Calculated properties

transition-state theory on r2SCAN+rVV10 gives the reaction O-[C5H13O2Si]* + MoO2Cl2 → O-MoOCl2(O[C5H13O2Si])* at a full inhibitor layer of trimethoxy(propyl)silane (bound by Si(nPr)(OMe)3 + H* → SiC5H13O2* + CH4O; 2.5 per nm²) on non-crystalline HfO2 with 6.7 surface OH groups per square nanometer (supercell area 1.19 nm², p_gas = 10 Pa) (remark: not checked against measurements; an unconfirmed saddle; one patch of a glass that a learned potential made; with estimated vibrations) a log10 of the pre-exponential factor for the reaction from the adsorbed state in s⁻¹ at 400 °C of 11.7 and a common logarithm of the forward reaction rate coefficient (per second, from the adsorbed state) at 400 °C of 4.5.
transition-state theory on r2SCAN+rVV10 predicts that the reaction O-H* + AlMe2(OiPr) → O-AlMe(OiPr)* + CH4 (AlMe2(OiPr) = isopropoxodimethylaluminium) at a full inhibitor layer of acetic acid (bound by AcOH + OH* → C2H3O2* + H2O; 3.4 per nm²), less one molecule per cell, on non-crystalline SiO2 with 4.1 surface OH groups per square nanometer (supercell area 1.45 nm², p_gas = 10 Pa) (remark: not checked against measurements; one patch of a glass that a learned potential made; the slab has a lower form; with estimated vibrations) has a log10 of the pre-exponential factor for the reaction from the adsorbed state in s⁻¹ at 250 °C of 13.5 and a common logarithm of the forward reaction rate coefficient (per second, from the adsorbed state) at 250 °C of 4.7.
transition-state theory on r2SCAN+rVV10 predicts that the reaction CCTBA → Co2(CO)5(C6H10)* + CO* (CCTBA = dicobalt hexacarbonyl tert-butylacetylene) on clean (0001) facet of Ru (supercell area 1.01 nm², p_gas = 10 Pa) (remark: this method missed its lab check on sticking probabilities; a lower path may exist; the adsorbed molecule has a nearly broken bond; with estimated vibrations) has a log10 of the pre-exponential factor for the reaction from the adsorbed state in s⁻¹ at 250 °C of 13.7 and a common logarithm of the forward reaction rate coefficient (per second, from the adsorbed state) at 250 °C of 10.0.
transition-state theory on r2SCAN+rVV10 predicts that the reaction Ru(chd)(CO)3 → Ru(chd)(CO)2* + CO (Ru(chd)(CO)3 = tricarbonyl(1,3-cyclohexadiene)ruthenium) at a full inhibitor layer of acetylacetone (enol) (bound by Hacac + NH2* → C5H7O2* + NH3; 3.4 per nm²) on amorphous Si3N4 with 4.3 NH2 and 4.3 NH per nm² (1.16 nm² cell, gas at 10 Pa) (remark: not checked against measurements; from a constrained structure, not a true saddle; its edge-sharing tetrahedra may be unusually reactive; one patch of a glass that a learned potential made; the slab has a lower form; with estimated vibrations) has a log10 of the pre-exponential factor for the reaction from the adsorbed state in s⁻¹ at 250 °C of 13.4 and a common logarithm of the forward reaction rate coefficient (per second, from the adsorbed state) at 250 °C of -40.6.